At the r2SCAN+D3(BJ) level, InMoO4F (space group C2/m) (at 6 gigapascals) shows an orientationally averaged electronic relative permittivity εr,∞ of 3.370 and a direction-averaged n(0) of 1.836.